{"formula": "Cu5SbSiS7", "sg": "#1", "xc": "r²SCAN", "bulk modulus B_0 [GPa]": 78}
{"formula": "ScTi3O8", "sg": "P-1", "xc": "r²SCAN+U", "bulk modulus B_0 [GPa]": 162}
{"formula": "GaNiPr", "sg": "#62", "xc": "r²SCAN", "bulk modulus B_0 [GPa]": 83}
{"formula": "CaCdMn11Al7Si11O44(AsO4)", "sg": "P1", "xc": "r²SCAN+U", "bulk modulus B_0 [GPa]": 170}
{"formula": "ZrHf2Se6", "sg": "#164", "xc": "r²SCAN+D4", "bulk modulus B_0 [GPa]": 31}
{"formula": "TaCu2LiS4", "sg": "#111", "xc": "r²SCAN+rVV10", "bulk modulus B_0 [GPa]": 28}
{"formula": "Nb6Li5KO12", "sg": "#164", "xc": "r²SCAN", "bulk modulus B_0 [GPa]": 164}
{"formula": "RuTi16Mg15O48", "sg": "#146", "xc": "r²SCAN", "bulk modulus B_0 [GPa]": 182}
{"formula": "Al2Te3", "sg": "#12", "xc": "r²SCAN+D4", "bulk modulus B_0 [GPa]": 15}
{"formula": "MoBi31As16SeS31", "sg": "#6", "xc": "r²SCAN+rVV10", "bulk modulus B_0 [GPa]": 38}
{"formula": "Ti2MnO4", "sg": "#58", "xc": "r²SCAN", "bulk modulus B_0 [GPa]": 176}
{"formula": "Ni4GeO6", "sg": "#51", "xc": "r²SCAN+U", "bulk modulus B_0 [GPa]": 179}
{"formula": "HfY2Ca2Si3O13", "sg": "#2", "xc": "r²SCAN+rVV10", "bulk modulus B_0 [GPa]": 134}
{"formula": "Cu3AgI4", "sg": "#215", "xc": "r²SCAN", "bulk modulus B_0 [GPa]": 39}
{"formula": "Nb6PdZn", "sg": "Pm-3", "xc": "r²SCAN+rVV10", "bulk modulus B_0 [GPa]": 185}
{"formula": "NiSr4Ge3Te4O24", "sg": "#149", "xc": "r²SCAN", "bulk modulus B_0 [GPa]": 112}